Q: What does DFT-r2SCAN give for Ga at the Σ13 (510)[001] symmetric tilt grain boundary in bcc Mo (substituting for Mo 3.0 Å from the boundary plane, one solute atom per 0.76 nm²) (remark: this method missed its lab check)?
A: The solute binding energy relative to a substitutional site in bulk Mo, negative if bound is -0.03 eV.